1. chalcopyrite cadmium silicon arsenide, light: sun, lifetime: 1, gap: HSE06, bands: semilocal: AMSET (on r2SCAN's bands) electron mobility (μ_e) of the cell's absorber 2407.5 cm² V⁻¹ s⁻¹, hole mobility μ_p in the solar cell 357.8 cm² V⁻¹ s⁻¹